Computed values

At the HISS level, CaRhSi (100) (P4/nmm) (6.1 Å thick) shows a work function of 3.62 eV.
At the r²SCAN level, CaGaNi2 (10-10) (P63/mmc) (7.1 Å thick) shows a work function of 3.41 eV.
According to GGA-PBEsol, platinum on the ruthenium site in a sheet of ruthenium(III) iodide (1/8 substitution) has a work function of 5.13 eV.
At the GGA-PBEsol level, RhV (001) (P2/m) (19.5 Å thick) shows a work function of 4.85 eV.
According to HSE, Mo3NbW (110) (I4mm) (6.7 Å thick) has a work function of 4.74 eV.
At the N12 level, the (10-10) surface of MoNiAs (P-62m) (20.6 Å film) shows a work function of 3.89 eV.
At the HSE level, Co3Hf2Sc2 (10-11) (R-3m) (11.2 Å thick) shows a work function of 3.05 eV.
According to GGA-PBEsol, NiZn4Zr5 (101) (P4/mmm) (9.6 Å thick) has a work function of 4.09 eV.
According to OFR2, AlIn2Sr2 (001) (C2/m) (10.5 Å thick) has a work function of 2.93 eV.
According to r²SCAN+SOC, AsLa2Se (001) (I41/amd) (6.1 Å thick) (remark: doubtful) has a work function of 2.65 eV.
According to GGA-PBEsol, the (001) surface of LaSn (Cmcm) (6.6 Å film) has a work function of 3.15 eV.
According to GGA-PBEsol, the (110) surface of Pd4CuAl3 (P4/mmm) (4.3 Å film) has a work function of 4.75 eV.
At the PBEsol+SOC level, C2TcU (001) (Pnma) (5.5 Å thick) shows a work function of 4.81 eV.
According to AM05, In2MnS6Zr2 (010) (C2/m) (5.4 Å thick) (remark: not the ground state) has a work function of 4.15 eV.
At the rev-vdW-DF2 level, a sheet of 1T-hafnium ditelluride (P-3m1) (1 ML) (remark: doubtful) shows a work function of 4.87 eV.
According to r²SCAN, Au4La3Sn2 (010) (C2/m) (4.7 Å thick) has a work function of 4.02 eV.